| formula | method | remark | Cu interstitial(cy) migration barrier along [310] [eV] |
|---|---|---|---|
| boundary diffusion of Cu along the Σ5 (001) TGB in face-centered cubic Al | RPBE | the same calculation in r2SCAN missed its lab check | 0.52 |